Simulation summary

LiGaCl4 [P21/c] was studied in r2SCAN, where its shear modulus equals 6.6 GPa, its Young's modulus equals 16.3 GPa, its Poisson ratio equals 0.23, its density equals 2.45 g/cm³, its hydrostatic bulk modulus equals 9.2 GPa and its universal anisotropy index equals 0.70.
Ag1 Ga4 La2 Ni3 [P-4m2, tetragonal] was studied in r2SCAN (remark: metallic, and in good metals electrons carry most of the heat), where its bulk over shear modulus equals 4.71, its longitudinal sound speed equals 4.12 km/s, its transverse sound speed equals 1.68 km/s, its mean sound speed equals 1.90 km/s, its Debye temperature equals 215 K and its minimum lattice thermal conductivity equals 0.60 W/(m K).